{"formula": "SnBiTe3", "sg": "P-31m", "xc": "LDA", "remark": "doubtful: it includes the strain energy of another functional's geometry", "energy of formation [eV/atom]": -0.1}
{"formula": "ordered K0.25Rb0.75LiTe", "sg": "P-1", "xc": "PET-OMat-S+D3(BJ) (machine-learned potential)", "energy of formation [eV/atom]": -1.1}